First-principles data

crystal & case & theory & remark & initial-state contribution to the defect-induced Zn 2p binding-energy shift of an atom 2.0 Å from the defect's center [eV] & initial-state contribution to the defect-induced Ga 2p binding-energy shift of an atom 2.0 Å from the defect's center [eV] & initial-state contribution to the defect-induced O 1s binding-energy shift of an atom 2.1 Å from the defect's center [eV] & initial-state contribution to the defect-induced Zn 2p binding-energy shift of an atom 2.3 Å from the defect's center [eV] & initial-state O 1s core-electron binding energy shift (ΔCEBE) induced by the defect on one atom lying 2.4 Å from its centre, the lower in value of 2 classes at that radius [eV] & change in O 1s binding energy on introducing the defect (initial-state model, single atom, higher in value of 2 kinds of site 2.4 Å from the defect centre) [eV] \\
\hline
amorphous SiO2 on amorphous InGaZnO4 & O vacancy (charge +2; 2.2 Å into the amorphous InGaZnO4 from the interface; nearest its centre are Zn at 2.0 Å, Ga at 2.0 Å and O at 2.1 Å) in a stack & PBEsol on HSE06 geometries & atoms' shifts narrowly missed their lab check; one small model of the interface; includes a wider rearrangement of the stack; an unsure alignment; the defect has rebonded away from its first site & 0.14 & 0.30 & 0.48 & 0.31 & 0.18 & 0.63 \\